1. monoclinic Al4As2InSb3 (space group Cm): PET-MAD-S 1.6+D3(BJ) (machine-learned potential) volume 27.2 Å³ per atom
2. cubic Hf4Ir4MoW3Zr4 (space group P-43m): DFT-LDA volume 16.9 Å³ per atom
3. Ba3Nb2CrO9 (space group P-3m1): SevenNet-0 (machine-learned potential) volume 14.0 Å³ per atom
4. In5Ge (space group Cmmm): r²SCAN volume 25.2 Å³ per atom
5. Sc2SiSe (space group R-3m): PET-OMat-S (machine-learned potential) volume 20.7 Å³ per atom
6. Ti2VPt (space group Ama2): r2SCAN+rVV10 volume 14.9 Å³ per atom
7. Nb4CuNiAl6 (space group P2/m): PET-OMat-S (machine-learned potential) volume 15.2 Å³ per atom
8. hexagonal Ag3Ge (space group P63/mmc): PET-MAD-S 1.6 (machine-learned potential) volume 17.3 Å³ per atom